Calculations on an O atom (neighbours Ga at 1.87 Å (which has 4 O), Ga at 1.91 Å (4 O), Zn at 2.00 Å (4 O), Zn at 2.38 Å (5 O)) in amorphous Ga-Zn oxide (Ga:Zn = 1:2) (defect-free, quenched sample 2) with r2SCAN ΔSCF (remark: not checked against measurements; a learned potential made the glass) yield a core-level O 1s binding-energy shift (relative to its element's mean in the defect-free film) of 0.32 eV. With r2SCAN+rVV10, we obtain for single Ti atom on free-standing graphene with a six-atom vacancy (one ring removed) whose 6 edge atoms are substituted by N (remark: this method missed its lab check) a binding energy (at its deepest site, against the free atom, positive if bound) of 6.58 eV, an energy relative to bulk Ti (at its deepest site) of -1.71 eV and an energy relative to an adatom on the pristine sheet (at its deepest site) of -5.08 eV. Calculations on interfacial Cu in the Ir(111)/SiO$_2$(0001) coincidence interface (crystalline SiO$_2$, α-quartz structure, O-terminated) (area per solute 0.83 nm², supercell with 13:4 surface cells, rotation angle 13.9°, in-plane strains in SiO$_2$ of -0.4% and -0.4%) with GGA-PBEsol (remark: the same calculation in r2SCAN missed its lab check; an idealized interface, with no sites tried inside the SiO2; the partner has distorted; the fracture surfaces are metastable; the bare oxygen-rich face may have a lower form) yield a Rice-Wang change in the work of separation per solute atom (negative if embrittling) (solute on the Ir fracture surface) of 0.68 eV. Calculations on the gas-phase dissociative electron attachment e⁻ + ScH(OMe)2 → ScH(OMe)⁻ + OCH3 with B2GP-PLYP-D3(BJ)//ωB97X-D3(BJ) (remark: not checked against measurements) yield a thermochemical threshold energy at 0 K of 4.53 eV.